First-principles data

We ran DD-PBE0 on HSE06 geometries on F in an interstitial position paired with a substitutional Pt dopant in c-silicon (charge 0, spin 1/2, about Cs symmetry, nucleus: Si with 1 F at 1.85 Å, 1 Pt at 2.25 Å and 2 Si at 2.34 Å, 2.25 Å from the atom with the most spin) (remark: sensitive to the k-mesh; the isotropic part lacks core polarization) and found that its isotropic part of the ²⁹Si hyperfine tensor is 16.9 MHz and its ²⁹Si anisotropic HFCC A_aniso (A∥ = A_iso + 2A_aniso) is -1.00 MHz.